First-principles data

Compound, System, Functional, Remark, Isotropic part of the ⁷⁵As hyperfine interaction [MHz], ⁷⁵As anisotropic hyperfine constant b (A∥ = a + 2b) [MHz]
GaAs (gallium arsenide), "S_As–Vac_Ga complex, charge -1, spin 1/2, about Cs symmetry, nucleus: As with 4 Ga at 2.45 to 2.47 Å, 4.17 Å from the atom with the most spin, mean of 2 alike", HSE06, the isotropic part lacks core polarization; in a test radical the isotropic part was over 25% off the all-electron value, 6.25, 8.72